transition-state theory on optB88-vdW//r2SCAN+rVV10 run on bare ruthenium(0001), tricarbonyl(trimethylenemethane)ruthenium adsorbed on a full inhibitor layer of butylamine (bound by BuNH2 → C4H10N* + ½ H2; 2.5 per nm²), less one molecule per cell,, slab cell with a surface area of 1.57 nm² (remark: not checked against measurements; with estimated vibrations) finished: Arrhenius activation energy of molecular desorption (250 °C) = 3.27 eV, log10 of the rate constant of molecular desorption in s⁻¹ (150 °C) = -20.8, log10 of the rate constant of molecular desorption in s⁻¹ (250 °C) = -13.3, log10 of the rate constant of molecular desorption in s⁻¹ (350 °C) = -8.3
rev-vdW-DF2 run on CH3F adsorbed on the Rh (211) facet (remark: this method missed its lab check) finished: adsorption energy (negative if bound) = -0.35 eV, formation energy (against CH4(g), HF(g) and H2(g)) = 0.76 eV
r2SCAN run on Al3V (vanadium trialuminide) (space group No. 139), antisite Al on the vanadium sublattice, Al3Ti-type structure finished: relaxation volume (108-site supercell) = 6.9 Å³
HSE06 run on cuprite cuprous oxide, Zn interstitial defect (remark: the guest may have taken a host atom's site) finished: distance from the Zn atom to its nearest neighbour, O (charge +2) = 1.87 Å
B2GP-PLYP-D3(BJ)//ωB97X-D3(BJ) run on gas-phase AlF⁺ production via e⁻ + AlF(NH2) → AlF⁺ + NH2 + 2e⁻ (remark: not checked against measurements) finished: thermochemical threshold energy at 0 K = 11.94 eV
scalar-relativistic LDA run on an isolated pair of neutral P and Pt atoms, lowest electronic state found, relative to the separate atoms (remark: not checked against measurements) finished: interaction energy (0.6 Å apart) = 907.8 eV, interaction energy (0.7 Å apart) = 536.0 eV, interaction energy (0.8 Å apart) = 326.3 eV, interaction energy (0.9 Å apart) = 199.3 eV
HSE06 run on Si dangling bond (three Si back bonds) near the interface of HfO2/SiO2/Si(001), 0.6 Å into the Si from interface 4, the lower (001) face of Si against SiO2, total charge 0, reaction: Si-H + H2O → Si-OH + H2 (remark: one path at one site in one model; an end point may not be fully relaxed; the path dips below its start; not checked against measurements) finished: energy of the initial state relative to the neutral passivated site alone and H2O in the gas = 0.43 eV
ωB97M-V//ωB97X-D3(BJ) run on gas-phase dissociative electron attachment e⁻ + TiCpBr3 → TiCpBr2 + Br⁻ (remark: not checked against measurements) finished: thermochemical threshold energy at 0 K = -0.60 eV
PBEsol + Boltzmann transport with a constant mean free path run on Ba7Al13 (space group No. 164), relaxed using the r2SCAN functional (remark: the same calculation in r2SCAN missed its lab check; so anisotropic that a polycrystal's value can lie far from the mean) finished: apparent carrier density from the size of the mean Hall coefficient at 295 K = 0.702 ×10²² cm⁻³, Hall mobility at 295 K per nm of mean free path = 2.96 cm²/(V s)
r2SCAN-D4//ωB97X-D3(BJ) run on unimolecular decomposition of C2HF5(g) to CHF2CF2(g) and F(g), parent molecule: pentafluoroethane (remark: not checked against measurements) finished: bond dissociation energy at 0 K = 5.23 eV
r2SCAN run on amorphous Ga2O3, Ga atom (bonded to 4 O; 3.91 Å from the defect) at an O vacancy (charge 0; the missing O was bonded to 3 Ga; nearest metals Ga at 1.7 Å, Ga at 1.9 Å, Ga at 3.1 Å, Ga at 3.2 Å and Ga at 3.7 Å) (remark: such values missed their lab check; a learned potential made the glass; includes a lasting rearrangement of the glass) finished: quadrupole coupling C_Q of ⁷¹Ga = 27.5 MHz, field-gradient asymmetry η = 0.39
HSE06 run on Ta3Ga2 (space group No. 127), relaxed using the r2SCAN functional finished: ballistic conductance per area (across the (001) plane) = 0.553 ×10¹⁵ S/m², ballistic conductance per area (across the (100) plane) = 0.323 ×10¹⁵ S/m², ballistic conductance per area (across the (110) plane) = 0.305 ×10¹⁵ S/m², ballistic conductance per area (across the (101) plane) = 0.503 ×10¹⁵ S/m², ballistic conductance per area (across the (111) plane) = 0.468 ×10¹⁵ S/m²